When Pr₃Sn [Pm-3m] is calculated with r2SCAN meta-GGA, the 450 nm reflectance is 52 %, the 550 nm reflectance is 59 %, the 633 nm reflectance is 64 % and the 650 nm reflectance is 64 %.
We ran r2SCAN meta-GGA on SrCa2Zn6 [P6/mmm] and found that its 450 nm reflectance is 67 %, its 550 nm reflectance is 66 %, its 633 nm reflectance is 74 % and its 650 nm reflectance is 78 %.